Simulation summary

r²SCAN predicts that Zn4La5Ca (P4/mmm, no. 123) has a modulus of rigidity of 19.9 GPa, a Young's modulus of 50.4 GPa, a Poisson's ratio ν of 0.27, a crystallographic density D_x of 5.63 g/cm3, a bulk modulus of elasticity of 35.3 GPa and a universal elastic anisotropy index of 1.0.

r²SCAN predicts that GdCl3 (P63/m) has a modulus of rigidity of 20.0 GPa, a Young's modulus of 51.1 GPa, a Poisson's ratio ν of 0.28, a crystallographic density D_x of 4.46 g/cm3, a bulk modulus of elasticity of 34.4 GPa and a universal elastic anisotropy index of 1.7. In the lab, it shows a density of 4.52 g/cm³ (hexagonal, 273 K).

r²SCAN gives YSc3Cu4 (P4/mmm) a modulus of rigidity of 38.3 GPa, a Young's modulus of 100 GPa, a Poisson's ratio ν of 0.31, a crystallographic density D_x of 5.54 g/cm3, a bulk modulus of elasticity of 89.2 GPa and a universal elastic anisotropy index of 0.04.

r²SCAN gives NbNi8 (I4/mmm) a modulus of rigidity of 91.9 GPa, a Young's modulus of 242 GPa, a Poisson's ratio ν of 0.32, a crystallographic density D_x of 9.29 g/cm3, a bulk modulus of elasticity of 223 GPa and a universal elastic anisotropy index of 0.91.

r²SCAN predicts that CuNi3Mg2 (R-3m, no. 166) has a modulus of rigidity of 61.7 GPa, a Young's modulus of 160 GPa, a Poisson's ratio ν of 0.29, a crystallographic density D_x of 6.09 g/cm3, a bulk modulus of elasticity of 129 GPa and a universal elastic anisotropy index of 0.21.

r2SCAN+U gives åkermanite-type CoSr2Si2O7 a modulus of rigidity of 43.0 GPa, a Young's modulus of 112 GPa, a Poisson's ratio ν of 0.31, a crystallographic density D_x of 4.01 g/cm3, a bulk modulus of elasticity of 96.0 GPa and a universal elastic anisotropy index of 0.10.

r²SCAN predicts that IrRh9Cr2 (P4/mmm, no. 123) has a modulus of rigidity of 159 GPa, a Young's modulus of 395 GPa, a Poisson's ratio ν of 0.24, a crystallographic density D_x of 12.4 g/cm3, a bulk modulus of elasticity of 253 GPa and a universal elastic anisotropy index of 0.32.

r²SCAN gives Cu2CaSiS4 (I-42m, no. 121) a modulus of rigidity of 17.1 GPa, a Young's modulus of 47.3 GPa, a Poisson's ratio ν of 0.38, a crystallographic density D_x of 3.43 g/cm3, a bulk modulus of elasticity of 58.2 GPa and a universal elastic anisotropy index of 2.2.

r²SCAN gives Al2Au2Ni3 (R-3m, no. 166) a modulus of rigidity of 42.6 GPa, a Young's modulus of 117 GPa, a Poisson's ratio ν of 0.37, a crystallographic density D_x of 10.7 g/cm3, a bulk modulus of elasticity of 155 GPa and a universal elastic anisotropy index of 0.62.

r²SCAN gives ZnCu3Sr3 (Cmcm, no. 63) a modulus of rigidity of 18.5 GPa, a Young's modulus of 47.7 GPa, a Poisson's ratio ν of 0.29, a crystallographic density D_x of 4.94 g/cm3, a bulk modulus of elasticity of 37.2 GPa and a universal elastic anisotropy index of 0.23.

r²SCAN predicts that Ga2Sr3Ge4 (C2/m, no. 12) has a modulus of rigidity of 32.7 GPa, a Young's modulus of 80.4 GPa, a Poisson's ratio ν of 0.23, a crystallographic density D_x of 5.20 g/cm3, a bulk modulus of elasticity of 48.8 GPa and a universal elastic anisotropy index of 0.47.

r²SCAN predicts that Sc5O5N (C2/m) has a modulus of rigidity of 117 GPa, a Young's modulus of 288 GPa, a Poisson's ratio ν of 0.23, a crystallographic density D_x of 4.14 g/cm3, a bulk modulus of elasticity of 179 GPa and a universal elastic anisotropy index of 0.14.